Crystal, Space group, Method, Electron effective mass [m_e]
Al4O10TiZr, Amm2, r2SCAN+D3(BJ)-ATM, 3.90